Crystal	Case	Theory	Remark	Result
the reaction Al(CH3CH(CH2)CH3)3* + NiCl2* → Al(CH3CH(CH2)CH3)3Cl* + NiCl* on Al/Ni-terminated NiAl(110)	-	RPBE//rev-vdW-DF2	this method puts whole depositions too far uphill	energy change of the surface reaction, each species adsorbed on its own 0.18 eV
surface-fluorinated monoclinic HfO2(-111) (F coverage: 18.3 atoms/nm²)	etch step *HfF5 + *O + HF(g) + H2O(g) → *HfF5-F + *O-H + H2O(g) (HF splitting its H-F bond over HfF5 and O, with H2O as the proton's relay), cell area 1.31 nm²	HSE06-D3(BJ)//r2SCAN+rVV10	not checked against measurements; a barrierless path may exist; a higher saddle may lie on the way; other bonds change too; the saddle covers only a later part of the step; the saddle may be that of another motion; the surface is metastable, as it has a lower form	activation energy from the initial state 1.39 eV; transition state energy with respect to the separated reactants -0.48 eV; E_a,overall (largest rise from any state to a later one, incl. desorption) 2.14 eV
reaction Ni(iPr-amd)2(g) + SiH2Cl2(g) → NiSi(s) + 2 CH3CH(CH3)NCCH2(g) + 2 CH3CN(g) + C2H2(g) + 4 H2(g) + 2 HCl(g)	iPr-amd: N,N'-diisopropylacetamidinate	RPBE//rev-vdW-DF2	this method missed its lab check, putting depositions too far uphill	reaction energy (electronic) 7.02 eV; ΔG_rxn (200 °C, each gas at 1 bar) -0.80 eV; ΔG_rxn (300 °C, each gas at 1 bar) -2.16 eV; ΔG_rxn (400 °C, each gas at 1 bar) -3.52 eV
single Mo atom adsorbed on a pseudomorphic Rh bilayer on Ru(0001)	-	RPBE	the same calculation in r2SCAN+rVV10 missed its lab check on metal adatoms; the added element's arrangement is assumed	E_ad, free-atom reference (negative for exothermic adsorption) -4.773 eV